First-principles data

formula; symmetry; theory; density of states effective mass for electrons mde with the HSE06 hybrid functional [m₀]; minimum eigenvalue of the electron effective mass tensor at the HSE06 level [m₀]; minimum same-k energy spacing from the lowest conduction band to the next near the conduction band minimum in HSE06 [eV]; assured electron density-of-states effective mass (HSE06) [m₀]; limited electron density-of-states effective mass (HSE06) [m₀]
InBr; Cmcm; a calculation of masses (PBEsol's bands fitted to HSE06's, with spin-orbit coupling); 0.38; 0.14; 1.36; 0.38; 0.38